Computed values

We ran r2SCAN on an O atom (bonded to 1 In, 1 Ga and 1 Zn; 3.07 Å from the defect) at an O vacancy holding one H (charge -1; as H on metal; the missing O was bonded to 2 In and 2 Zn; nearest metals In at 1.5 Å, In at 2.1 Å, Zn at 2.5 Å, Zn at 2.6 Å and Ga at 3.9 Å) in low-density a-InGaZnO4 model with ρ = 5.24 g·cm⁻³ (remark: not checked against measurements; a learned potential made the glass; metals trap two of the electrons, and in HSE06 such forms are almost never as stable as charge +1; without the cell's charged background, about 0.2 eV higher per unit of positive charge; with the core hole its sign may differ) and found that its O 1s binding energy shift in the initial-state approximation, relative to the O mean in the pristine film is 0.35 eV and its change in the atom's initial-state O 1s binding energy on introducing the defect is -0.28 eV.